Calculated properties

Q: What does PBEsol give for Cd4S3Se (space group P3m1)?
A: The CBM effective mass is 0.09 m_0.

Q: What does PET-MAD-S 1.6 (machine-learned potential) give for CMoN2Ta2 (space group Amm2) (remark: without LO-TO splitting)?
A: The ω_max(Γ) is 732 cm⁻¹.

Task: estimate the rSCAN result for HfMoS4 (space group P-6m2) (remark: doubtful).
Answer: N(E) within ~0.2 eV of E_F 0.129 states/eV per atom

Task: estimate the PBEsol result for CuGaO2 (space group R3m) (under uniaxial strain of -0.5% in the [1-100] direction).
Answer: average Poisson strain 0.224 %

Task: estimate the PBE+D3(BJ) result for 1T-NbS2.
Answer: cell volume per atom 18 Å³ per atom

Task: estimate the PET-OMat-S (machine-learned potential) result for GaAl2N3 (space group P3m1) (P3m1 order with 17% unlike pairs).
Answer: cell volume per atom 11 Å³ per atom

Task: estimate the EAM (force field) result for TiTaMo4 (space group Amm2) (+1.6% uniaxial strain along [001]).
Answer: cell volume per atom 16 Å³ per atom

Task: estimate the PBEsol result for BaCoF4 (space group Cmc2_1) (biaxial ε_∥ = +0.5%, (001) plane).
Answer: net magnetic moment μ 0.5 μB/atom

Q: What does PBEsol give for HfO8Ti2Zr (space group Pmm2)?
A: The a-axis lattice constant is 3.475 Å, the cell parameter along the b axis is 6.945 Å, the unit-cell parameter c is 5.135 Å, the ρ is 6.612 g/cm^3 and the ⟨d_NN⟩ is 1.979 Å.

Task: estimate the r2SCAN result for FeO3Sb (space group R3m).
Answer: cell volume per atom 13 Å³ per atom

Task: estimate the rigid-ion Morse (force field) result for BaO3Ti (space group Amm2).
Answer: total energy with respect to the Pm-3m structure 0.00 meV per atom

Task: estimate the PBE result for Li3Ni3O8Ru (space group R-3m).
Answer: net magnetic moment μ 0.2 μB/atom

Q: What does PBE0 give for AsCd2Cl (space group R3m) (biaxial ε_∥ = +2.4%, (0001) plane)?
A: The computed smallest direct gap is 0.357 eV.

Task: estimate the HSE06 result for Hf2Se6Zr (space group P-3m1) (biaxial ε_∥ = -3%, (0001) plane) (remark: doubtful: the step to a band edge, which was taken from another method's bands, may not hold here).
Answer: computed bandgap energy 0.3 eV

Q: What does PET-OMat-S (machine-learned potential) give for C5N8Sn (space group I-4)?
A: The E_form is 0.6 eV/atom.

Q: What does HSE06 give for HfMgO8Ta2 (space group P2) (at the lattice parameters of MgTiTa2O8)?
A: The computed bandgap energy is 5.6 eV.

Task: estimate the PBE result for Ti4Ni4GeSi3 (space group Pm) (+2.25% shear strain between [010] and [001]).
Answer: computed bandgap energy 0.0 eV

Q: What does HSE06 give for Ba2LaVO6 (space group C2/m)?
A: The computed bandgap energy is 2.9 eV.

Task: estimate the PBEsol result for AuCu3-type Sn3Y (remark: doubtful).
Answer: N(E) within ~0.4 eV of E_F 0.472 states/eV per atom

Q: What does PBE+D3(BJ) give for Mo4Se5Te3 (space group P3m1) (remark: doubtful: the gap is so narrow that the bands may be inverted)?
A: The CBM effective mass is 0.56 m_0.

Q: What does SevenNet-l3i5 (machine-learned potential) give for CoPd (space group P3m1)?
A: The E_form is 0.0 eV/atom.

Task: estimate the PBE+D3(BJ) result for AgCuO (space group Cmcm).
Answer: directionally averaged hole effective mass (harmonic mean) 0.904 m_0

Task: estimate the SevenNet-l3i5 (machine-learned potential) result for KRb3Ni2O4 (space group Amm2) (-1.2% biaxial strain in the (001) plane).
Answer: cell volume per atom 22 Å³ per atom

Task: estimate the PBEsol result for O6Pb2SnTi (space group P4mm).
Answer: cell volume per atom 13 Å³ per atom